Calculated properties

Crystal & System & Functional & Remark & Result \\
\hline
surface reaction CH$_{3}$CH$_{2}$OH_ads → CH$_{3}$CHOH_ads + H_ads on Rh(111) with 3.0 × 10¹⁴ cm⁻² of preadsorbed PF$_{3}$ & slab cell with a surface area of 1.01 nm² & RPBE//rev-vdW-DF2 & not checked against measurements & reaction energy relative to isolated adsorbed species, without coadsorbate interactions 0.06 eV \\
the reaction HF* → F* + H* on Al-terminated D023-ZrAl3(110) & - & rev-vdW-DF2 & not checked against measurements & reaction energy relative to isolated adsorbed species, without coadsorbate interactions -1.88 eV \\
the reaction Ni(dmap)2* → Ni(dmap)* + dmap* on Al-terminated Ni2Al3(10-11) & dmap: 1-dimethylamino-2-propoxide & r2SCAN+rVV10//rev-vdW-DF2 & this method puts whole depositions too far uphill & reaction energy relative to isolated adsorbed species, without coadsorbate interactions -0.83 eV \\
dissociation of adsorbed SiH$_{2}$I$_{2}$ into SiH$_{2}$I* and I* on the Co/Si-terminated (100) surface of CoSi at an I precoverage of 5.1 nm⁻² & slab cell with a surface area of 1.17 nm² & optB88-vdW//rev-vdW-DF2 & not checked against measurements; it may split as it lands; the layer rearranges into a higher form than its reference, and a lower one may exist; the search may have missed a lower arrangement of the layer & reaction energy relative to isolated adsorbed species, without coadsorbate interactions 1.17 eV \\
H-terminated Ge(100)-(2×1) (one H per dimer atom) & etch step F2(g) → F (on a further Ge) + F (on the site's own Ge), with none of the surface's bonds parted, though Ge-Ge is stretched to 3.0 Å (the first reaction of F2 near the Ge-Ge back bond of (*Ge)2GeF2; once the site has reacted with 1 HF), A$_{cell}$ = 1.28 nm² & r2SCAN+rVV10 & not checked against measurements & reaction energy from separated reactants to product -4.46 eV \\
the reaction CH2CHCH2* + O* → CH2CHCH* + OH* on Pt(111) & - & RPBE//rev-vdW-DF2 & not checked against measurements & reaction energy relative to isolated adsorbed species, without coadsorbate interactions 0.15 eV \\
5-coordinate surface site on α-AlF$_{3}$(01$\bar{1}$2) & ligand transfer F* + NbCl5 → Cl* + NbFCl4, which hands Cl to a top Al atom (originally bonded to 5 F), 1.92 nm² slab cell & HSE06-D3(BJ)//r2SCAN+rVV10 & not checked against measurements; the ligand ends on another atom & ΔE from the most strongly bound state found to the isolated products 2.07 eV \\
the reaction Al(CH3CH(CH2)CH3)Cl* → AlCl* + CH3CH(CH2)CH3* on Al-terminated NiAl(100) & - & r2SCAN+rVV10//rev-vdW-DF2 & this method puts whole depositions too far uphill & reaction energy relative to isolated adsorbed species, without coadsorbate interactions -0.57 eV \\
a-BN (sp²) & reaction B-N + H2S → B-SH + H-N of one molecule with one B-N bond, one scissile bond of 1.48 Å chosen for a low-energy transition state and product, 3 N around the attacked B, 3 B around the leaving N at 102° and 143° to the scissile bond & r2SCAN+rVV10 & this method missed its lab check on reaction energies; the glass is a bond-switching model; other bonds change too & product-state energy with the free molecule plus empty glass as the zero of energy (negative = more stable) -2.03 eV \\
reaction Cu(dmap)2* → Cu(dmap)* + dmap* on Al/Cu-terminated θ-CuAl2(101) & dmap: 1-dimethylamino-2-propoxide & RPBE//rev-vdW-DF2 & this method puts whole depositions too far uphill; a bond is so stretched that an adsorbate may be little more than its pieces & reaction energy relative to isolated adsorbed species, without coadsorbate interactions -1.08 eV \\
bond cleavage in adsorbed CH$_{3}$O yielding CH$_{3}$* + O* on the Mo/Si termination of tetragonal MoSi$_{2}$(110) & - & r2SCAN+rVV10//rev-vdW-DF2 & not checked against measurements & reaction energy relative to isolated adsorbed species, without coadsorbate interactions -0.89 eV \\
the reaction H2O* + F* → HF* + OH* on Ir(211) precovered with 12.8 F per nm² & 1.09 nm² cell & rev-vdW-DF2 & not checked against measurements; the layer rearranges into a higher form than its reference, and a lower one may exist; an adsorbed state may be short-lived & reaction energy relative to isolated adsorbed species, without coadsorbate interactions 0.64 eV \\
amorphous GeSe2 & reaction Ge-Se + HCl → Ge-Cl + H-Se of one molecule with one Ge-Se bond, at one 2.38 Å bond picked as typical, with the attacked Ge bonded to 4 Se, and the leaving Se to 2 Ge at an angle of 80° to the bond & PBE0-D3(BJ) on r2SCAN+rVV10 geometries & the same calculation in r2SCAN+rVV10 missed its lab check on reaction energies; a learned potential made the glass & product-state energy with the free molecule plus empty glass as the zero of energy (negative = more stable) 0.19 eV \\
the reaction H2* → 2 H* on Mo(110) precovered with 2.3 acac per nm² & 1.75 nm² cell, acac: acetylacetonate & rev-vdW-DF2 & not checked against measurements; the layer has a lower arrangement that the search missed & reaction energy relative to isolated adsorbed species, without coadsorbate interactions -0.93 eV \\
cleavage of the ring–SiCl$_{3}$ bond in cyclo[CH(SiCl$_{3}$)CHCHCHCH]*, giving (Cp)* and SiCl$_{3}$*, on the (010) face of ScSi terminated by Sc/Si (axes c < a < b) & - & optB88-vdW//rev-vdW-DF2 & not checked against measurements & reaction energy relative to isolated adsorbed species, without coadsorbate interactions -2.35 eV \\
reaction Hf(MeCp)(NH)* → Hf(NH)* + (MeCp)* on Hf/N-terminated HfN(100) & - & rev-vdW-DF2 & this method puts whole depositions too far uphill & reaction energy relative to isolated adsorbed species, without coadsorbate interactions 1.09 eV \\